Calculated properties

SevenNet-l3i5 (machine-learned potential) run on HfZrCN (P3m1), (11-20) surface plane, 6.4 Å film finished: E_surf = 2.17 J/m2
PBEsol run on B20 PtAl (P213), (001) surface plane, 4.9 Å film finished: E_surf = 1.63 J/m2
RPBE run on orthorhombic Ta3N5, (001) surface plane, 15.4 Å film (remark: doubtful: it includes the strain energy of another functional's geometry) finished: E_surf = 1.48 J/m2
PBEsol run on delta′-NbN (P63/mmc), (10-10) surface, 7.7 Å film (remark: doubtful: it includes the strain energy of another functional's geometry) finished: E_surf = 2.47 J/m2